Computed values

- MgCr4S8 (R-3m, No. 166): WC density of states within about 0.4 eV of the Fermi level 0.511 states/eV per atom, spin polarisation near the Fermi level 86.70 %, largest spin moment on one atom 2.717 μB
- Ir2Si (Pnma), Cu substituting for Si, 12.5% Cu: v2-sregTM density of states within about 0.4 eV of the Fermi level 0.524 states/eV per atom
- Y4In2O (I4/mmm), neutral Y-on-In antisite, 35-atom cell: HSE06 density of states within about 0.4 eV of the Fermi level 0.474 states/eV per atom
- Cu3Au-type Pt3In, substitutional Zn on the Pt site (ZnPt), substitution level 1/24: r²SCAN density of states within about 0.4 eV of the Fermi level 0.577 states/eV per atom
- Mg2Y2Rh4SnSi3 (Cm): GGA-PBEsol density of states within about 0.4 eV of the Fermi level 0.459 states/eV per atom, energy of mixing from MgYRh2Sn2 and MgYRh2Si2 in the P-3m1 structure 4.656 meV/atom
- Ti4ZnGe7 (I-4m2, No. 119): HISS density of states within about 0.4 eV of the Fermi level 0.293 states/eV per atom
- Pt2B (P63/mmc, No. 194), substitutional Li on the Pt site (LiPt), dopant: Li, 6.25%: GGA-PBEsol density of states within about 0.4 eV of the Fermi level 0.447 states/eV per atom
- Pd2Ge3 (Pnma, No. 62): HSE06 density of states within about 0.4 eV of the Fermi level 0.181 states/eV per atom
- Zr5TaN6 (Pm), As substituting for N (next to 1 Ta and 5 Zr), 1 in 12: GGA-PBEsol density of states within about 0.4 eV of the Fermi level 0.331 states/eV per atom
- Ta4SnC2As (P-6m2, No. 187), substitutional Zr on the Ta site (ZrTa) (site 1 of 2), substitution level 1/16: r2SCAN+SOC density of states within about 0.4 eV of the Fermi level 0.373 states/eV per atom
- Mg4Ag3Ga (P4/mmm), Zn substituting for Ag (site 2 of 2), 1 in 12: r²SCAN (remark: doubtful) density of states within about 0.4 eV of the Fermi level 0.312 states/eV per atom
- L12 PdCu3, substitutional Bi on the Cu site (BiCu), substitution level 1/24: LDA density of states within about 0.4 eV of the Fermi level 0.294 states/eV per atom
- Ba2Nb5O9 (P4/mmm), Cs substituting for Ba, 1 in 4: r²SCAN density of states within about 0.4 eV of the Fermi level 0.181 states/eV per atom
- NbTi3Si3Ge (Pm, No. 6), neutral Si vacancy (VSi) (site 2 of 3), supercell of 32 atoms: HISS density of states within about 0.4 eV of the Fermi level 0.421 states/eV per atom
- Hf6C3N2O (P-1, No. 2), neutral N vacancy (VN), supercell of 36 atoms: HSE06 density of states within about 0.4 eV of the Fermi level 0.206 states/eV per atom
- Zr3Ti2Pt3 (P63/mcm, No. 193): HSE06 density of states within about 0.4 eV of the Fermi level 0.638 states/eV per atom
- AuGa2Se4 (P-42m, No. 111), neutral Ga self-interstitial (Ga_i), supercell of 28 atoms: r²SCAN density of states within about 0.4 eV of the Fermi level 0.239 states/eV per atom
- Co2CuSi2 (P4/mbm, No. 127), substitutional Fe on the Co site (FeCo), substitution level 1/12: r2SCAN+rVV10 density of states within about 0.4 eV of the Fermi level 0.334 states/eV per atom
- Ca3Ga2Ge2 (Immm), neutral Ge vacancy, 35-atom cell: LDA density of states within about 0.4 eV of the Fermi level 0.374 states/eV per atom
- Sr5Ge2Sb (Fmmm, No. 69): vdW-DF2 density of states within about 0.4 eV of the Fermi level 0.336 states/eV per atom
- Ta3NbV6Si6 (Amm2, No. 38), substitutional Ti on the Ta site (Ti_Ta) (next to 5 Si, 2 Ta and 8 V), substitution level 1/6: GGA-PBEsol density of states within about 0.4 eV of the Fermi level 0.675 states/eV per atom
- Co5Ag3 (P3m1), Zn substituting for Co (site 5 of 5), 5% Zn: rMS-RPBEl (remark: doubtful: the cells may differ in a second way, such as a distortion that only some of them made, so their differences needn't come from the stated change) density of states within about 0.4 eV of the Fermi level 0.762 states/eV per atom, spin polarisation near the Fermi level -60.40 %, net spin moment of the cell 35.1 μB, largest spin moment on one atom 1.954 μB
- Mg4Pd3Cu (C2/m, No. 12): r²SCAN density of states within about 0.4 eV of the Fermi level 0.344 states/eV per atom
- BaMoO3 (P63/mmc, No. 194), neutral Ba vacancy (VBa) (site 1 of 2), supercell of 40 atoms: HSE06 density of states within about 0.4 eV of the Fermi level 0.308 states/eV per atom
- Ga4NP2As (P3m1, No. 156): vdW-DF-C09 density of states within about 0.4 eV of the Fermi level 0.061 states/eV per atom
- Ca2CuO3 (Immm), Zn substituting for Cu, 1 in 5: optB88-vdW density of states within about 0.4 eV of the Fermi level 0.131 states/eV per atom
- CaCoPdGe2 (I-4m2), neutral Pd-on-Co antisite, 25-atom cell: r2SCAN+rVV10 density of states within about 0.4 eV of the Fermi level 0.454 states/eV per atom, spin polarisation near the Fermi level 0.86 %, net spin moment of the cell 5.418 μB, largest spin moment on one atom 1.367 μB
- Ca2MnIr4P3 (P-4m2, No. 115): HSE06 (remark: not the ground state) density of states within about 0.4 eV of the Fermi level 0.331 states/eV per atom, spin polarisation near the Fermi level 7.21 %, largest spin moment on one atom 4.103 μB
- Ti9In3O2 (P-3m1), neutral In-on-Ti antisite (13-fold site), 28-atom cell: GGA-PBEsol density of states within about 0.4 eV of the Fermi level 0.995 states/eV per atom
- HfTi2Ni2Si3 (Pm, No. 6): r2SCAN+rVV10 density of states within about 0.4 eV of the Fermi level 0.782 states/eV per atom
- TiHf2NbC4 (P2/m, No. 10), neutral antisite Hf on the Nb sublattice (HfNb), supercell of 32 atoms: r²SCAN density of states within about 0.4 eV of the Fermi level 0.190 states/eV per atom
- BaNb7O9 (P4/mmm), Se substituting for O (site 1 of 4), 1 in 18: GGA-PBEsol density of states within about 0.4 eV of the Fermi level 0.278 states/eV per atom